[r2SCAN] Sc4CB (P2/m): average nearest-neighbor distance at the 6-coordinate B site = 2.385 Å